DFT results

r2SCAN+rVV10 predicts that a single Mo adatom on a pseudomorphic Mo monolayer on W(110) (remark: this method missed its lab check on metal adatoms; the added element's arrangement is assumed) has an adsorption energy from the free atom (negative if bound) of -4.821 eV.

RPBE gives a single Ru adatom on Mo(110) with Cr in a quarter of its top layer (remark: the same calculation in r2SCAN+rVV10 missed its lab check on metal adatoms; the added element's arrangement is assumed) an adsorption energy from the free atom (negative if bound) of -5.893 eV.